DFT results

| compound | space group | method | result | experiment |
|---|---|---|---|---|
| Ir3Zn | Pmmm, orthorhombic | r2SCAN | volume 14.0 Å³ per atom | - |
| InOSr3 | Pm-3m, cubic | LDA | bulk modulus 48 GPa | - |
| Br3GaRb | C2/m, monoclinic | PBEsol | computed band gap 2.95 eV | - |
| lithium niobate-type MgO3Ti | - | G0W0+BSE | binding energy of the lowest direct exciton 1.038 eV; energy of the lowest bright exciton 5.082 eV; refractive index at 589 nm with excitons 2.126 | MgO3Ti (geikielite (hexagonal), R-3): refractive index 2.19 (mean index) |